Calculated properties

formula, case, method, remark, result
"methylated amorphous SiO2 (a model of SiOCH), with 2.8 Si-CH3 and 1.4 OH per nm²", "reaction O-H* + Si3H8 → O-SiH(SiH3)2* + H2, 1.45 nm² cell, gas at 10 Pa", transition-state theory on ωB97M-V//r2SCAN+rVV10, r2SCAN+rVV10 missed its lab check on sticking probabilities; one patch of a glass that a learned potential made; the slab may have a lower form, "Arrhenius activation energy for reaction from the adsorbed state (250 °C) 1.63 eV; common logarithm of the forward reaction rate coefficient (per second, from the adsorbed state) at 250 °C -3.7; log10 of the back-reaction rate constant in s⁻¹ at 250 °C -11.2; log10 of the reactive uptake coefficient at 250 °C -16.0"
a-Si₃N₄ surface bearing 4.3 NH₂ groups and 4.3 NH groups per nm², "reaction N-H* + HfCp2Cl2 → N-Hf(C5H5)2Cl* + HCl (HfCp2Cl2 = dichlorobis(cyclopentadienyl)hafnium), 1.16 nm² cell, gas at 10 Pa", transition-state theory on r2SCAN+rVV10, this method missed its lab check on sticking probabilities; its edge-sharing tetrahedra may be unusually reactive; one patch of a glass that a learned potential made; the adsorbed and transition states count from slightly different forms of the surface; the slab has a lower form, "Arrhenius activation energy for reaction from the adsorbed state (250 °C) 0.87 eV; log10(A / s⁻¹) for the reaction from the adsorbed state at 250 °C 11.5; common logarithm of the forward reaction rate coefficient (per second, from the adsorbed state) at 250 °C 3.1"